Crystal	System	Functional	Remark	Thermochemical threshold energy at 0 K [eV]
the gas-phase dissociative electron attachment e⁻ + CF3CHFCF3 → CF3CHCF3 + F⁻	parent molecule: 1,1,1,2,3,3,3-heptafluoropropane	B2GP-PLYP-D3(BJ)//ωB97X-D3(BJ)	not checked against measurements	1.19
dissociative electron capture by gaseous ZrF3(OH) to give ZrF2(OH)⁻ and atomic fluorine	-	ωB97M-V//ωB97X-D3(BJ)	not checked against measurements	5.99
gas-phase dissociative ionization e⁻ + Hf(iPr)(OMe)3 → Hf(iPr)(OMe)2 + OCH3⁺ (rearranged) + 2 e⁻	-	r2SCAN-D4//ωB97X-D3(BJ)	not checked against measurements	12.61
electron-induced loss of a singly charged iodine cation from gas-phase CI3 leaving neutral CI2 and 2 free electrons	-	CCSD(T)//ωB97X-D3(BJ)	not checked against measurements	12.06
the gas-phase dissociative ionization e⁻ + PH2(OSiMe3) → PH(OSiMe3) + H⁺ + 2 e⁻	-	B2GP-PLYP-D3(BJ)//ωB97X-D3(BJ)	not checked against measurements	16.72
the gas-phase dissociative electron attachment e⁻ + O3 → O2 + O⁻	parent molecule: ozone	CCSD(T)//ωB97X-D3(BJ)	not checked against measurements	-0.70
the gas-phase dissociative electron attachment e⁻ + TiOI → TiO + I⁻	-	r2SCAN-D4//ωB97X-D3(BJ)	not checked against measurements	0.21
gas-phase dissociative ionization e⁻ + MoMe3 → MoMe2⁺ + CH3 + 2 e⁻	-	r2SCAN-D4//ωB97X-D3(BJ)	not checked against measurements	9.91
gas-phase dissociative ionization e⁻ + AlCl(NHtBu) → AlCl + NHtBu⁺ (rearranged) + 2 e⁻	-	PBE0-D3(BJ)//ωB97X-D3(BJ)	not checked against measurements	7.22
the gas-phase dissociative ionization e⁻ + GaMe2(GeH3) → GaMe2⁺ + GeH3 + 2 e⁻	-	PBE0-D3(BJ)//ωB97X-D3(BJ)	not checked against measurements	8.76
gas-phase ion-pair formation e⁻ + CoCp(N2) → Co(N2)⁺ + Cp⁻ + e⁻	-	B2GP-PLYP-D3(BJ)//ωB97X-D3(BJ)	not checked against measurements	8.67
dissociative electron capture by gaseous TaCl4I to give TaCl4⁻ and atomic iodine	-	B2GP-PLYP-D3(BJ)//ωB97X-D3(BJ)	not checked against measurements; includes a large, rough spin-orbit shift; a ground state's spin is unsure	0.66
gas-phase dissociative electron attachment e⁻ + InMe2(OAc) → InMe(OAc) + CH3⁻	-	PBE0-D3(BJ)//ωB97X-D3(BJ)	not checked against measurements	2.75
the gas-phase dissociative ionization e⁻ + Ta(OH)3 → Ta(OH)2⁺ + OH + 2 e⁻	-	PBE0-D3(BJ)//ωB97X-D3(BJ)	not checked against measurements; a ground state's spin is unsure	12.03
gas-phase ion-pair formation e⁻ + SiH2(py) → SiH(py)⁺ + H⁻ + e⁻	py: pyridine	r2SCAN-D4//ωB97X-D3(BJ)	not checked against measurements	8.49
electron-induced loss of a singly charged fluorine cation from gas-phase GeF(NH2)3 leaving neutral Ge(NH2)3 and 2 free electrons	-	CCSD(T)//ωB97X-D3(BJ)	not checked against measurements	23.04